{"formula": "In3AlF6", "sg": "R-3", "case": "(01-12) surface", "xc": "r2SCAN", "surface energy γ [J/m2]": 0.14}
{"formula": "CoAlO3", "sg": "R3c", "case": "temperature: 300", "xc": "r2SCAN", "lattice thermal conductivity along the most conductive direction at room temperature (BTE, r2SCAN) [W m⁻¹ K⁻¹]": 68.45, "isotopically pure average lattice thermal conductivity at room temperature (r2SCAN, BTE) [W m⁻¹ K⁻¹]": 60.43, "Γ_4ph/Γ_total of heat-carrying phonons at room temperature (r2SCAN, BTE) [%]": 2.0, "κ-weighted median phonon MFP (r2SCAN, BTE, 300 K) [nm]": 115.5, "a-axis lattice thermal conductivity at room temperature (r2SCAN, phonon BTE) [W m⁻¹ K⁻¹]": 56.32, "lattice thermal conductivity along the b axis at room temperature (BTE, r2SCAN) [W m⁻¹ K⁻¹]": 56.32}
{"formula": "gamma′-V2O5", "sg": "Pnma", "case": "temperature: 900, bands: hse06, carriers: electrons, doping: 19", "xc": "phonons at Γ and the response to a field (r²SCAN+rVV10)", "total (electronic + ionic) dielectric constant passed to AMSET": 22.9, "effective polar optical phonon energy [meV]": 79}
{"formula": "Hf3Au4Sn4(001) slab", "sg": "I-42m", "xc": "r2SCAN", "remark": "may be polar", "surface energy γ [J/m2]": 1.36}
{"formula": "Ba2GaPSe2", "sg": "Pnma", "xc": "r2SCAN", "atomic volume [Å³/atom]": 29.3}
{"formula": "Ag2Ga2Te3Se", "sg": "C2", "xc": "r²SCAN+rVV10", "total magnetic moment per atom [μB per atom]": 0.00}
{"formula": "BeIrSbTe2", "sg": "Pca21", "case": "wavelength: 430, thickness: 500, diameter: 20, bias: 1.2, gap: HSE06, bands: semilocal", "xc": "AMSET (on r²SCAN's bands)", "μ_e in the photodiode [cm² V⁻¹ s⁻¹]": 74.1, "mobility μ_p of holes in the photodiode material [cm² V⁻¹ s⁻¹]": 50.7}
{"formula": "MgAu2O4", "sg": "C2/c", "xc": "Meep, on r²SCAN with the gap of HSE06", "wire-grid extinction ratio (ER) at λ = 193 nm [dB]": 31.4, "WGP transmittance at 193 nm [%]": 28}
{"formula": "LaScPd2Bi2", "sg": "R3m", "case": "temperature: 300", "xc": "r2SCAN", "lattice thermal conductivity κ_L in the c direction at room temperature from the phonon BTE with the r2SCAN functional [W m⁻¹ K⁻¹]": 2.06}
{"formula": "ZrSnTe3", "sg": "Fddd", "xc": "HSE06", "calculated band gap [eV]": 1.03}
{"formula": "Hf4Ni4GaGe2Sb", "sg": "I-42m", "xc": "r2SCAN", "total magnetic moment per atom [μB per atom]": 0.00}
{"formula": "α-PbO", "sg": "P4/nmm", "xc": "HSE06 with spin-orbit coupling where it matters, averaged at 300 K", "⟨m_h*⟩ (HSE06) [m0]": 1.68}
{"formula": "MgGaF3", "sg": "P4mm", "xc": "r2SCAN", "total magnetic moment per atom [μB per atom]": 0.00}
{"formula": "Cr2BeSi3", "sg": "P3112", "xc": "r2SCAN", "incompressibility [GPa]": 182}
{"formula": "ordered Sc0.5Ga0.5N", "sg": "Pmc21", "xc": "r2SCAN", "E_f [eV per atom]": -1.22}
{"formula": "Bi2PTe3I2Br", "sg": "Cm", "xc": "rev-vdW-DF2", "total magnetic moment per atom [μB per atom]": 0.00}